First-principles data

r2SCAN+rVV10 run on YMoO3 (space group No. 62) finished: G-modulus = 73 GPa, elastic modulus = 195 GPa
r2SCAN+rVV10 run on PtSe (space group P42/mmc) finished: G-modulus = 23 GPa, elastic modulus = 66 GPa
r2SCAN+rVV10 run on pyrochlore scandium pyrogermanate finished: G-modulus = 139 GPa, elastic modulus = 350 GPa
r²SCAN run on Mn2Ni5Si (space group Pbam) finished: G-modulus = 85 GPa, elastic modulus = 221 GPa
PBEsol run on Ti3N2 (space group No. 167) finished: G-modulus = 148 GPa, elastic modulus = 370 GPa
r²SCAN run on Sc3RhZn2 (space group Cmmm) finished: G-modulus = 50 GPa, elastic modulus = 129 GPa
r2SCAN+rVV10 run on Magnéli phase V5O9 (space group P-1) finished: G-modulus = 98 GPa, elastic modulus = 255 GPa
r2SCAN+rVV10 run on V2Te2O9 (space group No. 43) finished: G-modulus = 31 GPa, elastic modulus = 77 GPa
r2SCAN+rVV10 run on Mg3CdS4 (space group No. 65) finished: G-modulus = 52 GPa, elastic modulus = 129 GPa
r²SCAN run on SrAg11 (space group No. 141) finished: G-modulus = 20 GPa, elastic modulus = 57 GPa
PBEsol run on Sr4Ir6O19 (space group No. 197) finished: G-modulus = 34 GPa, elastic modulus = 92 GPa
r²SCAN run on VCrGeC (space group No. 164) finished: G-modulus = 102 GPa, elastic modulus = 255 GPa